r2SCAN ΔSCF on r2SCAN+rVV10 geometries gives a Ti atom (in C4H13N2OTi; bonded to O and 2 N, and to O of the surface) of the adsorbed product of the step O-Ti(NMe2)3* + OH → O-Ti(NMe2)2(OH)* + NMe2 (earlier: Ti(NMe2)4 binds at O-H and loses NMe2 as HNMe2) on hydroxylated anatase TiO2(001), with 4.7 terminal OH per nm² (coverage 0.78 per nm²) (remark: its lab check passed, but had no case like this; the real surface's full reconstruction is left out; the product may have lower forms; less sure for a transition metal in a compound) a Ti 2p3/2 binding energy shift relative to the substrate peak of -2.04 eV, an initial-state component of the Ti 2p3/2 binding energy shift with respect to the substrate line of -2.49 eV and a Ti 2p3/2 core-level shift from the substrate line (final-state part only) of 0.45 eV.